DFT results

- monoclinic HfO2 (P21/c), coherent with the (001) plane of the polar phase at +2% biaxial strain, in its own most stable orientation: r²SCAN+rVV10 angle between the a and c axes of the monoclinic cell (β) 99.7 degrees, V per cation 34.43 Å^3, (σxx + σyy)/2 with z along the plane normal, tensile positive -0.2 GPa